DFT results

crystal  symmetry  case  functional  calculated band-gap energy [eV]
In₃NiRh₂Y₃  P6̄2m, no. 189  (101̄0) slab, slab thickness = 12.8 Å  HSE  0.0
AuAgRb₂H₆  I4/mmm, no. 139  (100) slab, slab thickness = 8.7 Å  WC  2.6
PtIrLaSi₂  P4/nmm, no. 129  (100) slab, slab thickness = 4.2 Å  HSE  0.0
PtSTe  P21/m  -  HSE12+SOC  0.0
B₆P₅N  P6̄2m, no. 189  -  GW (G0W0 from HSE06)  1.1
Ga₂NiRhLa  P4/nmm, no. 129  (100) slab, slab thickness = 4.3 Å  HSE  0.0
Al₃MoTi₄  I4/mmm, no. 139  -  r²SCAN  0.0
Au3Cu8  C2/m  -  optPBE-vdW  0.0